Calculated properties

## HfZrO4 (hafnium zirconium oxide) (space group No. 7), Al–Ga complex (AlZr–GaHf), polar orthorhombic phase, Hf and Zr in alternate (001) planes, charge -1, spin 1/2, about C1 symmetry, nucleus: O with 1 Zr at 2.02 Å and 2 Hf at 2.02 to 2.11 Å, 2.82 Å from the atom with the most spin
HSE06 results
remark: this charge is never the stable one
l = 1 component of the spin population in the atom's PAW sphere: 0.013 electrons

## Ti substituting for Si at the coincidence interface of tetragonal WSi2(110) with Si-terminated 3C-SiC(111), one solute atom per 0.71 nm², matched at 4:9 surface cells, rotated by 0.2°, SiC strained by -1.7% and -2.5%
PBEsol results
remark: the same calculation in r2SCAN missed its lab check; an idealized interface, with no sites tried inside the SiC
Rice-Wang strengthening energy per solute atom (positive = strengthening, negative = embrittling), solute remaining on the WSi2 surface: 0.21 eV